First-principles data

Crystal  Symmetry  System  Functional  Remark  Result
Al<sub>5</sub>Ni<sub>4</sub>Co  P3m1  at a pressure of 8 GPa  r²SCAN  -  net spin moment 0.19 Bohr magnetons per atom
Co<sub>3</sub>Ru<sub>5</sub>  Im-3m  -  MS-B86bl  -  calculated band gap 0.00 eV
Ni<sub>2</sub>CoFe<sub>5</sub>  I4/mmm  under biaxial strain of +2% in the (001) plane, other dimensions fixed  PBEsol  -  average nearest-neighbor distance 2.481 Å; shortest Ni nearest-neighbour distance 2.481 Å; distance from nickel to the furthest atom in its first coordination sphere 2.504 Å
RuMnLaBaO<sub>6</sub>  I-4  -  HSE06  doubtful: it includes the strain energy of another functional's geometry  enthalpy of formation -2.34 eV per atom
FeCo2Ni5  Cmmm  -  BEEF-vdW  -  net spin moment 1.13 Bohr magnetons per atom
Mo<sub>3</sub>NbHf<sub>2</sub>  R-3m  biaxially strained by +1% in the (0001) plane  PBEsol+D3(BJ)  -  mean atomic volume 17.6 Å³ per atom
Ni<sub>2</sub>PbF<sub>6</sub>  P-31m  -  r²SCAN  doubtful  effective mass of electrons 2.33 m0
CuMoNbTi  Pmmm  under biaxial strain of +1.5% in the (001) plane, other dimensions fixed  r²SCAN  -  density of states within about 0.4 eV of the Fermi energy 0.858 states/eV per atom; E(ε) − E(0) 7.541 meV atom⁻¹; average in-plane stress (σ<sub>xx</sub> + σ<sub>yy</sub>)/2 (tensile > 0) 5.286 GPa